Task: estimate the RPBE//rev-vdW-DF2 result for the reaction MoH2(EtCp)2* → MoH2(cyclo[C(CH2CH2)CHCHCHCH])(EtCp)* + H* on Mo(110) precovered with 1.7 (EtCp) per nm² (supercell area of 1.75 nm²) (remark: an adsorbate's ring lies on the surface, and has nearly left its metal).
Answer: activation barrier relative to the adsorbed reactant 1.67 eV

Task: estimate the optB88-vdW//rev-vdW-DF2 result for the reaction HI* → H* + I* on Ru(0001) precovered with 1.3 dmpd per nm² (1.59 nm² cell, dmpd: 2,4-dimethylpentadienyl) (remark: the same calculation in rev-vdW-DF2 missed its lab check on clean surfaces' barriers; an adsorbed state may be short-lived; the saddle is mainly another motion than the bond's breaking).
Answer: activation barrier relative to the adsorbed reactant 0.20 eV

Task: estimate the optB88-vdW//rev-vdW-DF2 result for the reaction Ni(CO)4* → Ni(CO)3* + CO* on Al/Ni-terminated NiAl(110) precovered with 5.3 CH3 per nm² (0.94 nm² cell) (remark: the same calculation in rev-vdW-DF2 missed its lab check on clean surfaces' barriers).
Answer: activation barrier relative to the adsorbed reactant 0.13 eV

Task: estimate the RPBE//rev-vdW-DF2 result for scission of surface-bound CHCHCCCHCHC into surface-bound CCHCHCC and C2H2 on Ir(100).
Answer: activation barrier relative to the adsorbed reactant 1.36 eV

Task: estimate the r²SCAN+rVV10//rev-vdW-DF2 result for the reaction cyclo[CH2CH2CH2CHCHCH]* → chd* + H* on Mo/Si-terminated tetragonal MoSi2(110) (chd: 1,3-cyclohexadiene) (remark: the same calculation in rev-vdW-DF2 missed its lab check).
Answer: activation barrier relative to the adsorbed reactant 0.42 eV

Q: What does rev-vdW-DF2 give for Al–I bond cleavage in surface-bound Al(CH3CH(CH2)CH3)2I, giving adsorbed Al(CH3CH(CH2)CH3)2 and adsorbed I, on Al/Cu-terminated η2-CuAl(001) (lattice axes b < c < a) (remark: this method missed its lab check)?
A: The activation barrier relative to the adsorbed reactant is 0.20 eV and the transition-state energy referenced to the vapour-phase reactant is -1.77 eV.

Task: estimate the RPBE//rev-vdW-DF2 result for the reaction AlH(CH3)2* → Al(CH3)2* + H* on Al-terminated γ-TiAl(110) precovered with 7.3 Br per nm² (supercell area of 1.37 nm²) (remark: the surface itself rearranges; the layer has a lower arrangement that the search missed; the barrier may be too high, as the path starts above the reactants' lowest state; the saddle has no imaginary mode on a rigid slab; may include a further rebuilding of the surface).
Answer: activation barrier relative to the adsorbed reactant 1.21 eV

Q: What does r²SCAN+rVV10//rev-vdW-DF2 give for the reaction Al(C2H5)2(dmap)* → Al(C2H5)2* + dmap* on Al/Cu-terminated θ-CuAl2(101) (dmap: 1-dimethylamino-2-propoxide) (remark: the same calculation in rev-vdW-DF2 missed its lab check)?
A: The activation barrier relative to the adsorbed reactant is 0.83 eV and the transition-state energy referenced to the vapour-phase reactant is -0.95 eV.

Q: What does rev-vdW-DF2 give for the reaction NH2* → NH* + H* on Rh(211) precovered with 9.4 NH per nm² (1.07 nm² cell) (remark: this method missed its lab check on clean surfaces' barriers)?
A: The activation barrier relative to the adsorbed reactant is 1.73 eV, the reverse E_a relative to isolated adsorbed products is 0.87 eV and the ΔE_a,app (covered − clean), with gas-phase reference states is 1.34 eV.

Task: estimate the optB88-vdW//rev-vdW-DF2 result for the reaction HCHO* → CH2* + O* on Al-terminated Ni2Al3(10-11) (remark: the same calculation in rev-vdW-DF2 missed its lab check).
Answer: activation barrier relative to the adsorbed reactant 0.78 eV and transition-state energy referenced to the vapour-phase reactant -1.91 eV

Q: What does RPBE//rev-vdW-DF2 give for the reaction Sc(CH3C(O)CHC(CH2)O)(acac)2* → Sc(acac)2* + CH3C(O)CHC(CH2)O* on Sc/Si-terminated ScSi(010) (axes c < a < b) (acac: acetylacetonate) (remark: the saddle has no imaginary mode on a rigid slab)?
A: The activation barrier relative to the adsorbed reactant is 0.62 eV.

Q: What does rev-vdW-DF2 give for the reaction Ru(CO)* → Ru* + CO* on Al-terminated RuAl(100) precovered with 16.7 O per nm² (supercell area of 1.07 nm²) (remark: this method missed its lab check on clean surfaces' barriers; the surface itself rearranges; the layer rearranges into a lower form than its reference; the layer has a lower arrangement that the search missed; counts from the reactant's rearranged layer; the top may be too high, as its layer is in a higher form than the reactant's; only an estimate, as no saddle converged)?
A: The activation barrier relative to the adsorbed reactant is 1.55 eV.